Simulation summary

Within optB88-vdW//r2SCAN+rVV10, the reaction [C4H9S]* + Hf(NMe2)4 → NMe2* + [C4H9S]Hf(NMe2)3 (Hf(NMe2)4 = tetrakis(dimethylamido)hafnium) at a full inhibitor layer of butanethiol (bound by BuSH → C4H9S* + ½ H2; 5.9 per nm²) on bare molybdenum(110) (1.54 nm² surface unit cell) (remark: not checked against measurements; an inhibitor lifts off the surface, over an unknown barrier; from a constrained structure, not a true saddle) is found to have an ETS relative to the separated reactants of 5.96 eV and an ETS − EIS, with the adsorbed state as initial state (IS) of 6.77 eV.
Within DFT (LDA), Pca21-phase HfO2 with scandium on 6.25% of its cation sites, 1.56% of its O sites vacant to compensate and a further 3.12% vacant without compensation (zero stress, single Hf30Sc2O61 SQS cell, homogeneous polarization switching with polar and spacer layers interchanged) (remark: not checked against measurements) is found to have an E_reversed − E_initial (dopants fixed in place) of 19.5 meV per formula unit and a Ps = ΔP/2 along the c axis of 56.3 μC cm⁻².
Within LAK, TaReSi (Ima2, no. 46) (crystal structure from r2SCAN, cell edges c, a, b in order of increasing length) is found to have a mean Fermi velocity vF of 3.56 ×10⁵ m/s.
Within binary-encounter-Bethe (BEB) theory on Hartree-Fock orbitals with an ωB97M-V threshold, gaseous V(NMe2) (name: (dimethylamido)vanadium) (remark: not checked against measurements; Hartree-Fock's electronic state may differ from DFT's) is found to have a total electron-impact ionization cross section at the peak of 12.2 Å² and an incident electron energy at maximum ionization cross section of 70 eV.
Within r2SCAN+rVV10, HfCl4 adsorbed on a full inhibitor layer of (dimethylamino)trimethylsilane (bound by SiMe3(NMe2) + H* → SiC3H9* + C2H7N; 2.5 per nm²) on disordered RuO2 layer on Ru(0001), with 3.8 OH per nm² (a model of ruthenium's native oxide) (1.57 nm² cell) (remark: one patch of a glass that a learned potential made) is found to have a minimum interatomic distance between Hf of the adsorbed molecule and H of the inhibitor layer of 3.17 angstrom, a z(Hf, precursor) − z(top heavy atom, undisturbed layer) of 2.0 angstrom and a q_Bader of the adsorbed molecule of 0.00 e.
Within vdW-DF2, GaMe3 adsorbed on θ-TaN(0001), with a full layer of NH in the places of the next N (adsorbed as the whole molecule, 1.12 per square nanometre) (remark: not checked against measurements; an idealized termination) is found to have an E_ads (negative for stable adsorption) of -0.52 eV.
Within RPBE-D3//r2SCAN+rVV10, H2O adsorbed on aminated monoclinic HfO2(001), with 3.8 bridging NH2 and 3.8 bridging OH per nm² (adsorbed as the whole molecule, 0.95 per square nanometre) (remark: not checked against measurements; the surface is metastable, as it has a lower form; at best metastable, as a reacted form is lower in r2SCAN+rVV10) is found to have an E_ads (negative for stable adsorption) of -0.60 eV.
Within PBE0-D3(BJ)//ωB97X-D3(BJ), gaseous FeCl2(CO)2 (name: dicarbonyldichloroiron) (remark: not checked against measurements) is found to have a vertical IE of 9.17 eV, an electron affinity at the fixed neutral geometry of 1.81 eV, an EA (adiabatic) of 2.60 eV and a vertical detachment energy (VDE) of the anion of 3.10 eV.
the gas-phase ion-pair formation e⁻ + MgH(tBu) → Mg(tBu)⁺ + H⁻ + e⁻ was studied in r2SCAN-D4//ωB97X-D3(BJ) (remark: not checked against measurements), where its thermochemical threshold Eth(0 K) equals 8.32 eV.
Within DFT-PBEsol, the step along [0001] on the (10-10) surface of Ru (P63/mmc) (unreconstructed, terrace ending in a close pair of planes, one layer high, from the vicinal (3-1-20) surface with terraces 6.7 Å wide, second lowest-energy edge termination in PBEsol, whose least coordinated atom is Ru with 5 neighbours, for the Ru atom with 5 neighbours within 3.15 Å) is found to have an outward displacement from the bulk position normal to the vicinal surface of -0.29 angstrom, a mean signed deviation of bond lengths from their bulk values of -4.1 % and a centroid of the occupied d-projected DOS with respect to EF of -2.45 eV.
Within ωB97M-V//ωB97X-D3(BJ), the gas-phase dissociative electron attachment e⁻ + Mo(allyl)(CO)2 → Mo(CO)2 + allyl⁻ (remark: not checked against measurements; a ground state's spin is unsure) is found to have a thermochemical threshold Eth(0 K) of 2.50 eV.
Fe_i in α-quartz SiO2 (total spin moment of 3 μB in the +1 charge state and 4 μB in the 0 charge state, with a metastable structure in the +1 charge state) was studied in DFT (r2SCAN) (remark: the spin is unsure; this method missed its lab check), where its ε(0/+) − Ev equals 5.30 eV and its Ec − ε(0/+) equals 1.31 eV.
Within PBE0-D3(BJ)//ωB97X-D3(BJ), F atom loss from gaseous ZnF(NH2) to form Zn(NH2) (remark: not checked against measurements) is found to have a 0 K bond dissociation energy of 5.23 eV.
the gas-phase dissociative electron attachment e⁻ + MoO2(OMe)2 → MoO(OMe)2 + O⁻ was studied in ωB97M-V//ωB97X-D3(BJ) (remark: not checked against measurements; unsure, as CCSD(T) disagrees; a ground state's spin is unsure), where its thermochemical threshold Eth(0 K) equals 4.84 eV.
magnesium and hafnium co-doped GaN, hexagonal BN-like polymorph with planarity enforced, 25% and 25% of cation sites respectively (stress-free, Ga24Mg12Hf12N48 SQS supercell, one configuration) was studied in r2SCAN+rVV10, where its mean net Bader charge of Ga equals 1.67 e, its mean net Bader charge of Mg equals 1.71 e, its mean net Bader charge of Hf equals 2.35 e and its mean net Bader charge of N equals -1.85 e.
Within r2SCAN on HSE06 geometries, a vacancy of B in h-BN (P63/mmc) (at the measured lattice, charge -1, spin 1, about D3h symmetry, nucleus: B with 3 N at 1.43 to 1.45 Å, 3.81 Å from the atom with the most spin, mean of 3 alike) is found to have a ¹¹B quadrupolar coupling constant CQ of 3.72 MHz and a Voronoi spin population of the atom of -0.002 electrons.